Computed values

Compound & Symmetry & Case & Functional & Remark & Theoretical gap between filled and empty levels [eV] \\
\hline
alpha-La2W2O9 & - & molybdenum-for-lanthanum substitution (site 1 of 2), site fraction 1/4 & SCAN+rVV10 & - & 1.373 \\
ZnHfN2 & P3m1 & Ge substituting for N (6-fold site), 1 in 18 & PBEsol & doubtful & 0.085 \\
Cd5HgSe4Te2 & Cm & - & PBEsol & - & 0.057 \\
orthorhombic Co1 Ge1 Te1 & Pbca & neutral germanium interstitial, 24 atoms per supercell & HSE06 & - & 0.000 \\
zircon (ZrSiO4) & - & rhodium-for-silicon substitution, x_Rh = 12.5% & PBEsol & - & 0.581 \\
In5GaP4Sb2 & P3m1 & neutral In vacancy (site 5 of 5), 36-atom cell & vdW-DF & doubtful: the moment doesn't fit the electron count, so bands are partly filled on this k-mesh & 0.000 \\
tetragonal ordered InAs0.25Sb0.75 & I-42m & neutral indium antisite on the antimony site (site 2 of 2), 32 atoms per supercell & LDA & - & 0.000 \\
trigonal As1 In6 N4 P1 & P3m1 & neutral phosphorus antisite on the indium site (site 2 of 6), 36 atoms per supercell & r2SCAN & doubtful: the moment doesn't fit the electron count, so bands are partly filled on this k-mesh & 0.000 \\